DFT results

HSE06-D3(BJ)//r2SCAN+rVV10 run on methylated a-SiO2 (SiOCH model) with 2.8 Si-CH3 and 1.4 OH per nm², reaction C10H23Si* + H2 → C10H24Si + H* at a full inhibitor layer of (dimethylamino)dimethyl(octyl)silane (bound by SiMe2(nOct)(NMe2) + H* → SiC10H23* + C2H7N; 0.7 per nm²), 1.45 nm² cell (remark: r2SCAN+rVV10 missed its lab check on layers' densities and losses; one patch of a glass that a learned potential made; the slab may have a lower form) finished: reaction energy (from the separated reactants to the adsorbed products) = 0.76 eV, reaction energy (from the separated reactants to the separated products) = 1.80 eV, desorption energy of the gaseous product = 1.04 eV
optB88-vdW//r2SCAN+rVV10 run on pristine Cu(111), reaction Ru(acac)3 → C15H20O6Ru* + H* (by C-H scission; Ru(acac)3 = tris(acetylacetonato)ruthenium), 1.48 nm² cell (remark: not checked against measurements) finished: reaction energy (from the separated reactants to the adsorbed products) = -0.66 eV
RPBE//r2SCAN+rVV10 run on bare (100) face of TiN, reaction Mo(CO)6 → MoC6O6* (in which its C bonds to the surface's N), 1.16 nm² cell (remark: not checked against measurements) finished: reaction energy (from the separated reactants to the adsorbed products) = 0.98 eV
r2SCAN+rVV10 run on OH-terminated amorphous HfO2 (6.7 OH nm⁻²), reaction O-[C2H6ClSi]* + Hf(NMe2)4 → O-Hf(NMe2)3* + [C2H6ClSi]NMe2 (Hf(NMe2)4 = tetrakis(dimethylamido)hafnium) at a full inhibitor layer of dichlorodimethylsilane (bound by SiMe2Cl2 + H* → SiC2H6Cl* + HCl; 3.3 per nm²), 1.19 nm² cell (remark: not checked against measurements; one patch of a glass that a learned potential made) finished: reaction energy (from the separated reactants to the adsorbed products) = 0.78 eV
rev-vdW-DF2//r2SCAN+rVV10 run on pristine Co(0001), reaction [C4H9O3P]H* + MoCl5 → [C4H9O3P]MoCl4* + HCl at a full inhibitor layer of butylphosphonic acid (bound by BuPO3H2 → PC4H10O3* + ½ H2; 5.4 per nm²), less one molecule per cell,, 1.47 nm² cell (remark: not checked against measurements; its electronic state is in doubt) finished: reaction energy (from the separated reactants to the adsorbed products) = -0.47 eV
rev-vdW-DF2//r2SCAN+rVV10 run on pristine Mo(110), reaction MoCl5 → MoCl4* + Cl* at a full inhibitor layer of FC6H4NH2 (bound by FC6H4NH2 → C6H5NF* + ½ H2; 2.6 per nm²), less one molecule per cell,, 1.54 nm² cell (remark: not checked against measurements) finished: reaction energy (from the separated reactants to the adsorbed products) = -4.67 eV
rev-vdW-DF2//r2SCAN+rVV10 run on Si(110), with one H on each top Si atom, reaction Si-H* + GeCl4 → Si-Cl* + GeHCl3, 1.25 nm² cell (remark: not checked against measurements) finished: reaction energy (from the separated reactants to the adsorbed products) = -0.72 eV, reaction energy (from the separated reactants to the separated products) = -0.41 eV, desorption energy of the gaseous product = 0.31 eV
HSE06-D3(BJ)//r2SCAN+rVV10 run on amorphous WO3 with 4.1 OH per nm² (a model of tungsten's native oxide), carrying the product of O-H* + Mo(cht)(CO)3 → O-Mo(CO)3(cht·H)*, reaction Mo(CO)3(cht·H)* + H2 → MoH(CO)3* + cht·H2, 1.46 nm² cell (remark: not checked against measurements; one patch of a glass that a learned potential made; other bonds change too; the precursor's own reaction is doubtful) finished: reaction energy (from the separated reactants to the adsorbed products) = -0.32 eV, reaction energy (from the separated reactants to the separated products) = 0.65 eV, desorption energy of the gaseous product = 0.97 eV
rev-vdW-DF2//r2SCAN+rVV10 run on (0001) face of ruthenium with atomic oxygen adsorbed in one of every four hcp hollows (2×2 periodicity), reaction Ru(tmm)(CO)3 → Ru(tmm)(CO)2* + CO* (Ru(tmm)(CO)3 = tricarbonyl(trimethylenemethane)ruthenium) at a full inhibitor layer of aniline (bound by aniline → C6H6N* + ½ H2; 4.0 per nm²), less one molecule per cell,, 1.76 nm² cell (remark: not checked against measurements) finished: reaction energy (from the separated reactants to the adsorbed products) = -0.69 eV
HSE06-D3(BJ)//r2SCAN+rVV10 run on Mo native oxide, modeled as a-MoO3 with 4.1 OH/nm², reaction O-H* + HfCl4 → O-HfCl3* + HCl at a full inhibitor layer of bis(dimethylamino)dimethylsilane (bound by SiMe2(NMe2)2 + H* → SiC4H12N* + C2H7N; 2.0 per nm²), less one molecule per cell,, 1.46 nm² cell (remark: not checked against measurements; one patch of a glass that a learned potential made) finished: reaction energy (from the separated reactants to the adsorbed products) = -0.70 eV, reaction energy (from the separated reactants to the separated products) = -0.36 eV
r2SCAN+rVV10 run on pristine W(110), reaction Mo(C6H6)2 → C12H11Mo* + H* (by C-H scission) at a full inhibitor layer of butanethiol (bound by BuSH → C4H9S* + ½ H2; 6.1 per nm²), less one molecule per cell,, 1.48 nm² cell (remark: not checked against measurements; a structure isn't fully relaxed; the inhibitors move aside, over an unknown barrier; the reference layer relaxed to a lower form) finished: reaction energy (from the separated reactants to the adsorbed products) = 0.57 eV